Simulation summary

Task: estimate the PET-OMat-S (machine-learned potential) result for Fe2NiZnN (P4/mmm).
Answer: lowest optical phonon at the zone centre (negative if imaginary) 121.9 cm⁻¹

Q: What does PBEsol give for InAlS3 (Pm-3m, #221)?
A: The lowest optical phonon at the zone centre (negative if imaginary) is -110.0 cm⁻¹.

Task: estimate the PET-MAD-S 1.6 (machine-learned potential) result for SnSc2Se2Te2 (Imm2).
Answer: lowest optical phonon at the zone centre (negative if imaginary) -62.70 cm⁻¹

Q: What does MACE-MPA-0 (machine-learned potential) give for MgRuIrSn (F-43m)?
A: The lowest optical phonon at the zone centre (negative if imaginary) is 144.0 cm⁻¹.

Q: What does SevenNet-l3i5 (machine-learned potential) give for Al2GeO (I-42d)?
A: The lowest optical phonon at the zone centre (negative if imaginary) is 97.87 cm⁻¹.

Task: estimate the PET-MAD-S 1.6 (machine-learned potential) result for Ca2PtPdPb4 (Amm2) (remark: doubtful: it relaxed to a cell whose proportions differ from the given one's by over 8%).
Answer: lowest optical phonon at the zone centre (negative if imaginary) 42.95 cm⁻¹

Task: estimate the SOGGA result for PtPd2NiGe4 (Pm, #6).
Answer: lowest optical phonon at the zone centre (negative if imaginary) 82.90 cm⁻¹

Q: What does PET-OMAD-S+D3(BJ) (machine-learned potential) give for C4H3Cl2NS (P2_1/c, #14) (under 6 GPa pressure)?
A: The lowest optical phonon at the zone centre (negative if imaginary) is 40.37 cm⁻¹.

Task: estimate the SevenNet-l3i5 (machine-learned potential) result for Cd6S2SeTe3 (P3m1, #156).
Answer: lowest optical phonon at the zone centre (negative if imaginary) 19.22 cm⁻¹

Task: estimate the PET-OMat-S (machine-learned potential) result for In4Al2N3P3 (P3m1).
Answer: lowest optical phonon at the zone centre (negative if imaginary) 28.25 cm⁻¹

Task: estimate the r2SCAN+rVV10 result for Ni2Ga2Se5 (P-3m1, #164).
Answer: lowest optical phonon at the zone centre (negative if imaginary) 31.19 cm⁻¹

Task: estimate the SevenNet-0 (machine-learned potential) result for Cr2Te3 (chromium(III) telluride) (R-3, #148).
Answer: lowest optical phonon at the zone centre (negative if imaginary) 66.73 cm⁻¹